Calculated properties

r²SCAN+rVV10 predicts that PbLu2O2 (space group I4/mmm) has a ρ_calc of 10.28 g/cm^3, an energy above the convex hull of competing phases of -21 meV/atom, a cohesive energy (E_coh) of 6.37 eV per atom and an electronic DOS g(E_F) of 0.21 per eV per atom. r2SCAN predicts that PaSc₂Zr₄Ir₃ (space group P4/mbm) has a ρ_calc of 9.69 g/cm^3, a cohesive energy (E_coh) of 6.49 eV per atom and an electronic DOS g(E_F) of 0.699 per eV per atom. r2SCAN gives Mg2TaN3 (space group Imm2) a ρ_calc of 7.22 g/cm^3, an energy above the convex hull of competing phases of 16 meV/atom and a cohesive energy (E_coh) of 5.60 eV per atom. r²SCAN+rVV10 predicts that CaY₂Se₄ (space group Cmmm) has a ρ_calc of 4.67 g/cm^3 and a cohesive energy (E_coh) of 5.22 eV per atom. In experiments on CaY2Se4 (Yb3Se4 type), the density is 4.47 g/cm³ (X-ray). r2SCAN gives ScTaS₄ (space group P2/m) a ρ_calc of 4.40 g/cm^3. PBE gives LaRhP (space group P6₃/mmc) a ρ_calc of 7.27 g/cm^3, an energy above the convex hull of competing phases of 21 meV/atom, a cohesive energy (E_coh) of 5.73 eV per atom and an electronic DOS g(E_F) of 0.89 per eV per atom. r2SCAN predicts that beta2-Na₂ThF₆ has a ρ_calc of 5.54 g/cm^3, an energy above the convex hull of competing phases of -34 meV/atom and a cohesive energy (E_coh) of 5.32 eV per atom. r2SCAN predicts that Li₃Ge (space group R-3m) has a ρ_calc of 2.57 g/cm^3, an energy above the convex hull of competing phases of 74 meV/atom, a cohesive energy (E_coh) of 2.46 eV per atom and an electronic DOS g(E_F) of 0.26 per eV per atom. r²SCAN+rVV10 gives KNa₄H₄F (space group I4/m) a ρ_calc of 1.71 g/cm^3, an energy above the convex hull of competing phases of 33 meV/atom and a cohesive energy (E_coh) of 2.37 eV per atom. r²SCAN+rVV10 predicts that Pb2SnF6 (space group Pmc21) has a ρ_calc of 7.54 g/cm^3, an energy above the convex hull of competing phases of 29 meV/atom and a cohesive energy (E_coh) of 4.19 eV per atom. r2SCAN predicts that Ca2PI (space group R-3m) has a ρ_calc of 3.32 g/cm^3, an energy above the convex hull of competing phases of -61 meV/atom and a cohesive energy (E_coh) of 3.84 eV per atom. r²SCAN+rVV10 gives TaPtTe₅ (space group Cmcm) a ρ_calc of 8.52 g/cm^3, an energy above the convex hull of competing phases of -9 meV/atom, a cohesive energy (E_coh) of 4.24 eV per atom and an electronic DOS g(E_F) of 0.20 per eV per atom.